With transition-state theory on r2SCAN+rVV10, we obtain for tetrakis(dimethylamido)hafnium adsorbed on a full inhibitor layer of aniline (bound by aniline + OH* → C6H6N* + H2O; 4.6 per nm²) on hydroxylated m-HfO2(-111) (2.3 terminal OH/nm², 2.3 bridging OH/nm²) (1.31 nm² supercell, gas pressure 10 Pa) (remark: not checked against measurements; with estimated vibrations) a log₁₀ of the equilibrium fractional surface coverage of the undissociated molecule at 250 °C, reactions excluded of -9.9.
Calculations on tricarbonyl(trimethylenemethane)ruthenium adsorbed on a full inhibitor layer of imidazole (bound by imidazole → C3H3N2* + ½ H2; 3.9 per nm²), less one molecule per cell, on clean TiN(100) surface (1.78 nm² supercell, gas pressure 10 Pa) with transition-state theory on r2SCAN+rVV10 (remark: not checked against measurements; with estimated vibrations) yield a log₁₀ of the equilibrium fractional surface coverage of the undissociated molecule at 250 °C, reactions excluded of -2.6.
Calculations on tricarbonyl(trimethylenemethane)ruthenium adsorbed on a full inhibitor layer of butanethiol (bound by BuSH → C4H9S* + H*; 0.7 per nm²) on dehydrated a-SiO2 (1.4 free OH nm⁻², strained and exposed Si) (surface cell area 1.45 nm²) with rev-vdW-DF2//r2SCAN+rVV10 (remark: not checked against measurements; one patch of a glass that a learned potential made; the slab has a lower form) yield a molecular adsorption energy (negative if bound) of -0.57 eV.
Calculations on the reaction Si(NCO)4 → Si(NCO)3* + NCO* on bare Cu(111) (0.88 nm² cell, gas at 10 Pa) with transition-state theory on r2SCAN+rVV10 (remark: this method missed its lab check on sticking probabilities; a higher saddle may lie on the way; an unconfirmed saddle; the product can fall back, so it assumes a further step that takes 1 s) yield a log10 of the net turnover frequency in s⁻¹ at 150 °C, neglecting competing reactions of -5.7, a log10 of the net turnover frequency in s⁻¹ at 250 °C, neglecting competing reactions of -5.2, a log10 of the net turnover frequency in s⁻¹ at 350 °C, neglecting competing reactions of -6.4 and a log10 of the net turnover frequency in s⁻¹ at 450 °C, neglecting competing reactions of -7.4.
With transition-state theory on optB88-vdW//r2SCAN+rVV10, we obtain for the reaction Ru(EtCp)2 → C14H17Ru* + H* (by C-H scission; Ru(EtCp)2 = bis(ethylcyclopentadienyl)ruthenium) at a full inhibitor layer of CF3C2H4SH (bound by CF3C2H4SH → C3H4SF3* + ½ H2; 5.7 per nm²), less one molecule per cell, on pristine Ru(0001) (1.57 nm² supercell, gas pressure 10 Pa) (remark: not checked against measurements; assumes that the H is carried off; the reference layer relaxed to a lower form; with estimated vibrations) a log10 of the net turnover frequency in s⁻¹ at 150 °C, neglecting competing reactions of -9.8, a log10 of the net turnover frequency in s⁻¹ at 250 °C, neglecting competing reactions of -8.2 and a log10 of the net turnover frequency in s⁻¹ at 350 °C, neglecting competing reactions of -7.1.
Calculations on tetraisopropoxohafnium adsorbed on a full inhibitor layer of aniline (bound by aniline → C6H6N* + ½ H2; 2.7 per nm²) on pristine W(110) (surface cell area 1.48 nm²) with optB88-vdW//r2SCAN+rVV10 (remark: not checked against measurements) yield a molecular adsorption energy (negative if bound) of -1.62 eV.
Calculations on MoCl5 adsorbed on a full inhibitor layer of butylphosphonic acid (bound by BuPO3H2 → PC4H10O3* + ½ H2; 5.4 per nm²) on pristine Co(0001) (surface cell area 1.47 nm²) with r2SCAN+rVV10 (remark: the adsorbed precursor is ionized, so this holds only at about one per cell) yield a nearest-neighbour distance from the molecule's Mo to inhibitor H of 2.91 angstrom, a precursor Mo height relative to the top of the undisturbed layer (highest heavy atom) of 2.9 angstrom and a net charge of the adsorbed molecule by Bader charge analysis of -0.47 e.